DFT results

Formula & Case & Functional & Remark & in-plane surface stress τ in the direction of the 8.81 Å cell vector (positive in tension) [N/m] & Diagonal component of the surface stress tensor perpendicular to the 8.81 Å lattice vector (tension taken as positive) [N/m] & Magnitude of the surface shear stress along the 8.81 Å cell edge [N/m] \\
\hline
freestanding (001)-oriented rutile GeO2 (P42/mnm) film 10 cation layers thick & 2×2 surface unit cell, area 78 Å², H2O adsorbed on both sides, 4 on each & r²SCAN+rVV10 & not checked against measurements & -0.72 & -0.72 & 0.01 \\